(010) As2 K2 Mn1 surface in Ibam; PET-MAD, on structures that it relaxed and DFT didn't (remark: on (010), next to As, K and Mn); MLIP activation barrier E_a for N2 dissociation from the gas phase at MLIP-optimized geometries 4.07 eV; dissociation barrier of adsorbed N2 (MLIP, on MLIP-relaxed structures) 4.20 eV; energy of the N2 dissociation transition state, optimised and evaluated with a machine-learned interatomic potential 4.069 eV; E_ads(dissociated N2, adjacent fragments, MLIP//MLIP) 2.71 eV
(0001) Ga1 Ni2 Pu1 surface in P63/mmc; PET-MAD, on structures that it relaxed and DFT didn't (remark: on the Pu side of (0001), with the saddle 1.44 eV below the gas); MLIP activation barrier E_a for N2 dissociation from the gas phase at MLIP-optimized geometries 0.00 eV
(112) B4 Fe2 Mo1 surface in Immm; PET-MAD, on structures that it relaxed and DFT didn't (remark: on (112), next to B and Fe); MLIP activation barrier E_a for N2 dissociation from the gas phase at MLIP-optimized geometries 1.52 eV; dissociation barrier of adsorbed N2 (MLIP, on MLIP-relaxed structures) 2.29 eV; energy of the N2 dissociation transition state, optimised and evaluated with a machine-learned interatomic potential 1.524 eV